First-principles data

According to optB88-vdW, Ni2AsSb (space group P-6m2) (at a pressure of 6 GPa) has a calculated bandgap of 0.00 eV. At the DFT-PBE level, Hf3Ag (space group Pm-3m) shows a calculated bandgap of 0.00 eV.